Computed values

Tl2ReBr6 (No. 2) | r2SCAN+rVV10 shifted to the HSE06 gap | RI (long-wavelength limit) 2.25 | high-frequency dielectric constant 5.08 | real part of the complex refractive index at 589 nm 2.41 | long-wavelength refractive-index anisotropy 0.061 | birefringence at 589 nm 0.077 | direct absorption edge (α = 1 μm⁻¹) 2.69 eV